compound & space group & system & theory & remark & result & measured \\
\hline
Bi$_2$Ca$_5$O$_2$ & P4/mmm & +3.6% biaxial strain in the (001) plane & HSE & - & onset of strong absorption (10 per μm) 2.218 eV; reflectance at 589 nm 28.20 %; refractive index at 589 nm 3.218; extinction coefficient at 589 nm 0.368; refractive index at 193 nm 0.997; extinction coefficient at 193 nm 1.642 & - \\
CdGa$_2$MgNi$_4$ & Cmmm & - & r²SCAN & - & density of states within about 0.2 eV of the Fermi level 0.577 states/eV per atom & - \\
CaO$_6$SnTe & P312 & +3% uniaxial strain along [1-100] & SG4 & - & hole mass (harmonic mean over directions) 3.500 m_e; energy relative to the unstrained cell 6.106 meV/atom; uniaxial stress, positive in tension 4.980 GPa & - \\
manganese silicide (MnSi) & Pm-3m & - & MS2 & - & computed band gap 0.0 eV & MnSi (P213): band gap = 0 eV (a metal, no gap) \\
Bi$_2$FeO$_6$Sr & R3 & +2% uniaxial strain along [0001] & B1WC & - & largest spin moment on one atom 4.082 μB & - \\
Co$_3$CrSb$_4$ & P-3m1 & spins up-up-down & HSE & doubtful & energy relative to the parallel start 183.9 meV per Cr atom & - \\
Bi$_6$S$_2$Se$_4$Te$_3$ & Cm & - & r²SCAN+D3(BJ) & - & volume 30 Å³/atom & - \\
Cr$_3$V$_2$ & I4/mmm & -3% biaxial strain in the (001) plane, other dimensions held & r²SCAN-L & - & computed band gap 0.0 eV & - \\
Mo3Pd2 & I4/mmm & - & HSE03 & - & computed band gap 0.0 eV & - \\
CdCu$_2$MgTe$_4$ & I-4m2 & - & HSE & doubtful: it includes the strain energy of another functional's geometry & formation energy -0.3 eV/atom & - \\
CdLa$_5$S$_8$ & I-4 & - & r²SCAN & - & bulk modulus 65 GPa & - \\
perovskite-type BCeRh$_3$ & - & - & DFT-LDA & doubtful: the average over energy may be far from the value at the Fermi level itself, and can even change the other way & density of states within about 0.2 eV of the Fermi level 2.640 states/eV per atom & - \\